First-principles data

## BaB2O4 (Pnnm)
r2SCAN results
density: 4.45 g/cm³
energy above competing phases: -23 meV/atom
cohesive energy: 6.58 eV/atom
lab value: BaB2O4 (β, R3c): density 3.85 g/cm³ (single crystal)